We ran harmonic transition-state theory on optB88-vdW//rev-vdW-DF2 on the reaction Rh(C2H4)2(acac)* → Rh(C2H4)2* + acac* on Rh(111) precovered with 11.4 Al per nm² (1.57 nm² cell, acac: acetylacetonate) (remark: the same calculation in rev-vdW-DF2 missed its lab check on clean surfaces' barriers; the surface itself rearranges; it may split as it lands; the layer has a lower arrangement that the search missed; the search may have missed a lower arrangement of the layer; may be too fast, as any rise to the separated fragments isn't counted) and found that its 200 °C forward rate constant, log10(k/s⁻¹) is 9.4, its 300 °C forward rate constant, log10(k/s⁻¹) is 10.2 and its 400 °C forward rate constant, log10(k/s⁻¹) is 10.7. When Fe on Ga's site at the Ga core of the 30° Shockley partial in GaSb [F-43m] (Burgers vector 1/6⟨112⟩, line along ⟨110⟩, glide plane (111), core structure: glide set, with its core atoms paired along the line, one defect per 17.3 Å of line) is calculated with DFT-r2SCAN, the shortest interatomic distance to Fe at the core in charge state -1 is 2.64 angstrom, the Löwdin Q(Fe), core site, charge state -1 is 0.85 e, the m_Hirshfeld(Fe) at the dislocation core, q = -1 is 3.34 μB, the core-centre distance of the minimum-energy site, charge -1 is 3.7 angstrom and the excess Voronoi volume, in the undecorated dislocation core, of the lowest-energy site for defect charge -1 is 5.0 %. When Al/Cu-terminated θ-CuAl2(101) with adsorbed cyclo[CCCH2CHCHCHCHCH] is calculated with optB88-vdW//rev-vdW-DF2 (remark: the same calculation in rev-vdW-DF2 missed its lab check), the formation energy with CH4(g) and H2(g) as reference states is 9.12 eV. We ran HISS on Mg on Hf's site next to Ti on Hf's site in monoclinic HfO2 [P21/c] (net spin 1 μB at charge -1 and 0 μB at charge -2) (remark: one charge is never the lowest (negative U); the carrier changes its orbital on the way; the host also self-traps holes; such barriers missed their lab check, and real ones can be far lower) and found that its Marcus barrier for hole capture in charge state -2 is 0.00 eV. We ran DFT-HSE06 on Mg on Ga's site with added H near the interface of Si3N4 on the polar faces of GaN (0.9 Å inside GaN from interface 1, Si3N4/GaN on the (0001) Ga face) (remark: one site in one model; shallow levels aren't counted; its depth differs with its charge) and found that its lowest-energy charge state over the entire GaN bandgap is 0.00 e. When an O atom (bonded to 3 In and 1 Ga; 3.44 Å from the defect) at interstitial H (charge +1; as a hydroxyl; nearest metals Ga at 2.4 Å, Ga at 2.5 Å, In at 2.6 Å, In at 2.6 Å and In at 2.7 Å) in amorphous InGaO_x (In/Ga = 1/1) is calculated with LAK on r2SCAN geometries (remark: such values missed their lab check; a learned potential made the glass), the ¹⁷O quadrupolar coupling constant C_Q is 1.77 MHz. We ran r2SCAN+rVV10 on the band of the antisymmetric C-H stretch of CH3 bonded to three Ru (4 modes per cell) at the reacting site before the step AlMe2* → AlMe* + Me* (earlier: AlMe3 monomer dissociates at its bond to Me) on pristine Ru(0001) slab (slab model with a cell area of 1.0 nm²) (remark: one Me had left the Al atom beforehand, which the equation doesn't show; other bonds also changed, which the equation doesn't show) and found that its average bond length for the stretching mode is 1.116 angstrom and its Cartesian spring constant between the bonded atoms along the internuclear axis is 24.7 eV/Å². When a defect pair of a Si vacancy defect and N incorporated on the C sublattice in β-silicon carbide (3C polytype, charge -1, spin 1, about C3v symmetry, nucleus: Si with 4 C at 1.83 to 1.91 Å, 1.83 Å from the atom with the most spin, mean of 6 alike) is calculated with PBEsol on HSE06 geometries (remark: the isotropic part lacks core polarization), the isotropic hyperfine constant a(²⁹Si) is 8.06 MHz and the ²⁹Si anisotropic HFCC A_aniso (A∥ = A_iso + 2A_aniso) is -0.42 MHz. We ran ωB97M-V//ωB97X-D3(BJ) on the gas-phase ligand exchange CoCl2 + SiH2Cl2 → CoHCl + SiHCl3 (remark: not checked against measurements) and found that its reaction enthalpy ΔHr (298 K) is 61.1 kJ mol⁻¹, its molar Gibbs energy change on reaction at 100 °C and a pressure of 1 bar is 60.5 kJ mol⁻¹, its molar Gibbs energy change on reaction at 200 °C and a pressure of 1 bar is 59.5 kJ mol⁻¹, its molar Gibbs energy change on reaction at 300 °C and a pressure of 1 bar is 58.4 kJ mol⁻¹ and its molar Gibbs energy change on reaction at 400 °C and a pressure of 1 bar is 57.1 kJ mol⁻¹. When a defect pair of Ca incorporated on the Al sublattice and Ca incorporated on the Al sublattice in wurtzite aluminum nitride (charge +1, spin 3/2, about C1 symmetry, nucleus: Ca with 5 N at 2.17 to 2.89 Å, part of the defect, 2.22 Å from the atom with the most spin) is calculated with r2SCAN on HSE06 geometries (remark: the ground state is unsure), the eQV_zz/h for ⁴³Ca is -2.68 MHz and the spin-up minus spin-down electron count in the atom's Voronoi cell is 0.082 electrons. When a surface Zr atom (bonded to 6 O, and to F of the adsorbate; 1.3 Å below the adsorbate-free surface's top heavy atom) beside reacted SiMe3F (split into C3H9Si (on O) and F (on Zr)) on bare m-ZrO2(-111) surface (adsorption density 0.75 nm⁻²) is calculated with PBEsol ΔSCF on r2SCAN+rVV10 geometries (remark: its lab check passed, but had no case like this; its calibration, in a metal, may not carry over; other products may be lower; less sure for a transition metal in a compound), the Zr 3d5/2 binding energy (referenced to the vacuum level of the adsorbate-free surface, calibrated to one measured line) is 186.54 eV. We ran DFT-r2SCAN on an O atom (bonded to 4 Zn; 2.69 Å from the defect) at an O vacancy holding one H (charge +1; as H on metal; the missing O was bonded to 5 Zn; nearest metals Zn at 2.1 Å, Zn at 2.1 Å, Zn at 2.4 Å, Zn at 2.4 Å and Zn at 2.8 Å) in amorphous GaZnO_x (Ga/Zn = 1/5) (remark: not checked against measurements; a learned potential made the glass; without the cell's charged background, about 0.2 eV higher per unit of positive charge; with the core hole its sign may differ) and found that its O 1s BE shift (initial state only) vs. mean O BE of the defect-free film is 0.21 eV and its initial-state O 1s core-level binding energy shift relative to the same atom in the defect-free structure is 0.34 eV. We ran DFT-r2SCAN on an O atom (bonded to 3 Ga; 2.48 Å from the defect) at interstitial H (charge -1; as H on metal; nearest metals Ga at 1.6 Å, Ga at 1.9 Å, Ga at 2.6 Å, Ga at 2.9 Å and Ga at 3.0 Å) in amorphous InGaO_x (In/Ga = 1/5) (remark: such values missed their lab check; a learned potential made the glass; usually not the lowest form at this charge) and found that its ¹⁷O quadrupolar coupling constant C_Q is 5.85 MHz and its η (EFG) is 0.71. When cation-deficient wurtzite Zn0.67Mg0.33O with 6.25% of cation sites vacant to compensate Al on 12.5% of cation sites (zero external stress, single Zn23Mg16Al6O48 SQS cell, lowest-lying free (unconstrained) switching path found, 48-f.u. cell) is calculated with DFT-r2SCAN (remark: not checked against measurements), the ferroelectric switching barrier is 24.4 meV per formula unit. When a Pca2_1 Hf0.5Zr0.5O2(001) ferroelectric capacitor with Si-terminated CoSi2(001) electrodes under short-circuit boundary conditions (8 cation planes thick, ordered alloy, fluorite-type CoSi2 strained to fit the film, abrupt single-domain model, polarization counted from cubic fluorite, with 1/2 O removed and 1/2 F added for each outermost cation at its top interface, polarized away from the top interface) is calculated with TASK on r2SCAN+rVV10 geometries (remark: the same calculation in HSE06 missed its lab check; the electrode is strained by up to 5.1%), the electron Schottky barrier height with polarization pointing away from the interface is 1.51 eV, the EC − EF at the interface that the polarisation points towards is 1.88 eV, the hole barrier height for polarization directed away from the interface is 3.82 eV and the φBp at the interface where P points from the film into the electrode is 3.45 eV. We ran DD-PBE0 on HSE06 geometries on a defect pair of an interstitial H atom and Ge incorporated on the Y sublattice in C-type yttrium oxide (charge -1, spin 1/2, on the Y site with 6 O at a mean 2.28 Å, about C1 symmetry, nucleus: Y with 6 O at 2.13 to 2.37 Å, 3.42 Å from the atom with the most spin) (remark: this charge is never the stable one; the isotropic part lacks core polarization) and found that its A_iso(⁸⁹Y) is -4.08 MHz and its axial component b of the ⁸⁹Y hyperfine tensor (where A∥ = a + 2b) is -1.12 MHz.